First-principles data

* pristine Cu(111), reaction Ru(tmm)(CO)3 → Ru(tmm)(CO)2* + CO* (Ru(tmm)(CO)3 = tricarbonyl(trimethylenemethane)ruthenium) at a full inhibitor layer of acetylacetone (enol) (bound by Hacac → C5H7O2* + ½ H2; 2.7 per nm²), supercell area of 1.48 nm²: r²SCAN+rVV10 (remark: not checked against measurements; the inhibitors move aside, over an unknown barrier; the top may be a constrained point on the way into the layer) ΔETS (vs. separated reactants) 0.27 eV, TS energy on the inhibited surface relative to that on the uninhibited surface, each at its best site 1.03 eV
* clean TiN(100), reaction Mo(cht)(CO)3 → Mo(cht)(CO)2* + CO* (Mo(cht)(CO)3 = tricarbonyl(cycloheptatriene)molybdenum) at a full inhibitor layer of butanethiol (bound by BuSH → C4H9S* + ½ H2; 5.6 per nm²), less one molecule per cell,, supercell area of 1.78 nm²: r²SCAN+rVV10 (remark: not checked against measurements; from a constrained structure, not a true saddle; the reference layer relaxed to a lower form) ΔETS (vs. separated reactants) 3.58 eV, surface reaction barrier starting from the adsorbed state 4.16 eV, TS energy on the inhibited surface relative to that on the uninhibited surface, each at its best site 4.64 eV
* pristine W(110), reaction [S]* + HfCp(NMe2)3 → NMe2* + [S]Hf(C5H5)(NMe2)2* (HfCp(NMe2)3 = (cyclopentadienyl)tris(dimethylamido)hafnium) at a full inhibitor layer of benzenethiol (bound by PhSH → C6H5* + S* + ½ H2; 2.0 per nm²), supercell area of 1.48 nm²: r²SCAN+rVV10 (remark: not checked against measurements; from a constrained structure, not a true saddle) ΔETS (vs. separated reactants) 1.03 eV, surface reaction barrier starting from the adsorbed state 2.07 eV
* amorphous MoO3 with 4.1 OH per nm² (a model of molybdenum's native oxide), reaction SiMe3(NMe2) → SiMe3* + NMe2* (SiMe3(NMe2) = (dimethylamino)trimethylsilane), 1.46 nm² cell: r²SCAN+rVV10 (remark: this method missed its lab check on barriers; one patch of a glass that a learned potential made) ΔETS (vs. separated reactants) 0.18 eV